First-principles data

Q: What does r2SCAN on HSE06 geometries give for the Cl_O–Mg_Zr center in m-zirconium(IV) oxide (charge -2, spin 1/2, on the O site with 3 Zr at a mean 2.09 Å, about C1 symmetry, nucleus: Zr with 7 O at 2.05 to 2.29 Å, 3.29 Å from the atom with the most spin) (remark: hardly checked against measurements for such a metal; much of the isotropic part may be the PAW potential's error; the isotropic part is numerically unsure by about 3 MHz; the orbital term is left out, and may be large; the isotropic part lacks core polarization; in a test radical the isotropic part was over 25% off the all-electron value)?
A: The a_iso(⁹¹Zr) is 8.25 MHz.

Task: estimate the r2SCAN on HSE06 geometries result for the Sr_Hf–Ta_Hf center in hafnium zirconate in Pc, No. 7 (polar orthorhombic phase, Hf and Zr in alternate (001) planes, charge 0, spin 1/2, about C1 symmetry, nucleus: Zr with 7 O at 2.01 to 2.33 Å, 2.1 Å from the atom with the most spin) (remark: this charge is never the stable one; the isotropic part is numerically unsure by about 3 MHz; the isotropic part lacks core polarization; in a test radical the isotropic part was over 25% off the all-electron value).
Answer: a_iso(⁹¹Zr) 12.4 MHz